## CuSrTeF (P4/nmm, no. 129), Li-for-Sr substitution
r2SCAN with HSE06 band edges results
transition level above valence band (0/-1): 0.08 eV
transition level below conduction band (0/-1): 2.46 eV